Computed values

TASK on r2SCAN geometries run on Mn-doped 3C-SiC (F-43m) with 3.12% of the C sites substituted (1.5×10²¹ cm⁻³), neutral dopants repeated periodically, r2SCAN lattice constants of the undoped host, site symmetry m (Cs), SOC neglected (remark: not checked against measurements; another form is close in energy, and other methods may prefer it) finished: calculated mean energy of the second-lowest minority-spin Mn d level in the gap (above the valence band edge) = 1.67 eV, calculated bottom of the second-lowest minority-spin Mn d level in the gap (above the valence band edge) = 1.30 eV, calculated top of the second-lowest minority-spin Mn d level in the gap (above the valence band edge) = 1.98 eV, filling of the second-lowest minority-spin Mn d level in the gap = 100 %, share on Mn of the second-lowest minority-spin Mn d level in the gap = 64 %